Computed values

| Compound | Symmetry | System | Theory | Remark | Result |
|---|---|---|---|---|---|
| amorphous 3:2:1 indium-gallium-zinc oxide | - | O atom (of a hydroxyl; neighbours Ga at 1.92 Å (which has 4 O), In at 2.17 Å (6 O), In at 2.46 Å (6 O); H at 0.998 Å; 1.0 Å from the defect) at interstitial H (charge +1; as a hydroxyl; nearest metals Ga at 2.5 Å, In at 2.6 Å, Ga at 2.6 Å, In at 2.7 Å and In at 2.8 Å) | r2SCAN ΔSCF | a learned potential made the glass; without the cell's charged background, about 0.2 eV higher per unit of positive charge | core-level O 1s binding-energy shift (relative to its element's mean in the defect-free film) 1.46 eV |
| zinc telluride | F-43m, cubic | cleavage along the (111) plane, cleavage between adjacent Zn and Te planes spaced 2.65 Å apart | DFT-r2SCAN | - | largest atomic magnetic moment (at a rigid opening of 3.6 Å) 0.08 μB |
| β-Ga2O3 | C2/m | vacancy of Ga next to interstitial H, on the Ga site with 4 O neighbours at a mean 1.84 Å, net spin 1 μB at charge -1 and 0 μB at charge -2, in a metastable form at charge -1 | HISS | such values missed their lab check | emission width at 0 K (electron capture at charge -1) 0.62 eV |
| SiCl4(ads) → SiCl3(ads) + Cl(ads) on the Rh(100) surface | - | - | r2SCAN+rVV10//rev-vdW-DF2 | the same calculation in rev-vdW-DF2 missed its lab check; the saddle is mainly another motion than the bond's breaking; further bonds break past the saddle | activation barrier from the adsorbed reactant 0.06 eV; energy of the transition state relative to the gas-phase reactant -0.80 eV |